Simulation summary

According to r²SCAN ΔSCF, a Sb atom occupying a Cd lattice site in cubic CdTe (charge +1, atom: Te with 3 Cd at 2.89 Å and 1 Sb at 2.97 Å, 3.0 Å from the defect) (remark: such values missed their lab check, which had only other elements) has a Te 3d core-level binding energy shift from the defect-free crystal of 0.32 eV, a Te 3d BE shift due to initial-state effects, relative to the perfect lattice of 0.60 eV and a ΔEB(Te 3d) due to final-state effects (vs. the pristine host) of -0.28 eV.
At the PBEsol ΔSCF on r²SCAN geometries level, the vacancy–Te complex (V_As–Te_As) in CuAu-type In₀.₅Ga₀.₅As (In and Ga in alternate (001) planes (the real alloy is mostly random), charge 0, atom: Te with 2 Ga at 2.70 Å and 2 In at 2.81 to 3.43 Å, part of the defect) (remark: such values missed their lab check, which had only other elements; one k-point can split like atoms by about 0.3 eV) shows a Te 3d BE shift referenced to the tellurium-on-arsenic defect with charge +1 of -0.52 eV.
At the r²SCAN ΔSCF level, the Te–B complex (Te_As–B_Ga) in cubic GaAs (charge +1, atom: Te with 1 B at 2.39 Å and 3 Ga at 2.72 Å, part of the defect) (remark: such values missed their lab check, which had only other elements; one k-point can split like atoms by about 0.3 eV) shows a Te 3d BE shift referenced to the tellurium-on-arsenic defect with charge +1 of 0.17 eV, an initial-state Te 3d binding-energy shift with respect to the Te_As defect with charge +1 of 0.23 eV and a Te 3d XPS shift due to final-state effects (referenced to tellurium substituting for arsenic in the +1 charge state) of -0.06 eV.